First-principles data

formula & system & method & remark & surface stress σs parallel to the 6.37 Å side of the cell (+ tensile, − compressive) [N/m] & tension-positive surface stress at right angles to the cell's 6.37 Å side [N/m] & magnitude of the shear component of the surface stress along the 6.37 Å axis [N/m] \\
\hline
a free-standing (10-10) film of 6 cation layers cut from wurtzite (P63mc) GaN & 2×1 cell, with 2 H2O taken up on each face per 33 Å² cell & r2SCAN+rVV10 & not checked against measurements & 0.14 & -0.11 & 0.00 \\